{"compound": "Si(100)-(2×1), with one H on each dimer atom", "system": "reaction Si-H* + Zr(NEtMe)4 → Si-Zr(NEtMe)3* + HNEtMe (ligand exchange on a hydrogen-ended surface), 1.18 nm² cell", "method": "HSE06-D3(BJ)//r2SCAN+rVV10", "remark": "its k-points omit Γ, so the gap may be too wide", "calculated initial band gap Eg of the thin slab with its surface states [eV]": 2.12, "ε_HOMO of the starting slab relative to the vacuum level [eV]": -5.50, "position of the initial slab's lowest empty electronic state relative to E_vac [eV]": -3.38, "calculated thin-slab band gap including surface states after the reaction and removal of any gaseous product [eV]": 2.11, "energy of the slab's highest occupied state with respect to vacuum after reaction and desorption of any gaseous byproduct [eV]": -4.61, "vacuum-aligned lowest empty level of the slab after reaction and purge of any gaseous product [eV]": -2.50}
{"compound": "Ge(111), with one H on each top Ge atom", "system": "etch step (*Ge)3GeH + N2O(g) → (*Ge)2GeH-O-*Ge + N2(g) (N2O inserting O into the Ge-Ge back bond), 1.25 nm² cell", "method": "r2SCAN+rVV10", "remark": "its k-points omit Γ, so the gap may be too wide", "calculated energy gap Eg of the thin slab with its surface states prior to the reaction [eV]": 1.49, "calculated band gap of the thin slab at the transition state, including surface states [eV]": 0.51, "calculated thin-slab band gap including surface states after the reaction step and removal of any gaseous product [eV]": 1.59}